First-principles data

Crystal, System, Theory, Remark, C_Q(⁷¹Ga) [MHz]
a-InGaZnO4, "Ga atom (bonded to 4 O; 2.65 Å from the defect) at an O vacancy (charge 0; the missing O was bonded to 1 In, 1 Ga and 2 Zn; nearest metals In at 1.7 Å, Zn at 1.9 Å, Zn at 2.1 Å, Ga at 2.6 Å and In at 3.3 Å)", HSE06 on r2SCAN geometries, "such values missed their lab check; a learned potential made the glass; the sign means little, as η is near 1", 23.5